DFT results

Crystal  System  Method  Remark  Ga 2p core-level shift (CLS) from the mean Ga binding energy in the pristine film [eV]
amorphous oxide with a metal composition of In:Ga:Zn = 1:3:2  Ga atom (with a share of the trapped electrons; neighbours O at 1.83, 1.90 and 1.99 Å; nearest metal In at 2.57 Å; 2.92 Å from the defect) at interstitial H (charge -1; as a hydroxyl; nearest metals Zn at 2.4 Å, Zn at 2.5 Å, Zn at 2.8 Å, In at 2.9 Å and Ga at 2.9 Å)  LAK ΔSCF on r2SCAN geometries  not checked against measurements; a learned potential made the glass; metals trap two of the electrons, and in HSE06 such forms are almost never as stable as charge +1; without the cell's charged background, about 0.2 eV higher per unit of positive charge  -0.57